{"compound": "tungsten digermanide", "space_group": "I4/mmm", "system": "(100) facet, 8.3 Å thin film", "method": "PBEsol", "electronic density of states near the Fermi level (within about 0.2 eV) [states/eV per atom]": 0.519}
{"compound": "AuAg3", "space_group": "P63/mmc", "system": "(0001) facet, 7.1 Å thin film", "method": "PBEsol", "remark": "doubtful", "electronic density of states near the Fermi level (within about 0.2 eV) [states/eV per atom]": 0.512}
{"compound": "MnP", "system": "(100) film, about 8 Å thick", "method": "LDA", "electronic density of states near the Fermi level (within about 0.2 eV) [states/eV per atom]": 1.011}
{"compound": "PdPt", "space_group": "P4/nmm", "method": "PBE", "electronic density of states near the Fermi level (within about 0.2 eV) [states/eV per atom]": 1.846}
{"compound": "VSiC2", "space_group": "R3m", "system": "(11-20) facet, 7.7 Å thin film", "method": "PBEsol", "electronic density of states near the Fermi level (within about 0.2 eV) [states/eV per atom]": 0.402}
{"compound": "ZrN", "system": "(10-10) film, about 8 Å thick, with Ta for the outermost Zr", "method": "PBE", "electronic density of states near the Fermi level (within about 0.2 eV) [states/eV per atom]": 0.324}
{"compound": "tantalum disilicide", "space_group": "Fddd", "system": "(001) facet, 13.0 Å thin film", "method": "PBE", "electronic density of states near the Fermi level (within about 0.2 eV) [states/eV per atom]": 0.615}
{"compound": "CoNi2Al3", "space_group": "Cmmm", "system": "(100) surface, 4.0 Å film", "method": "PBEsol", "electronic density of states near the Fermi level (within about 0.2 eV) [states/eV per atom]": 0.793}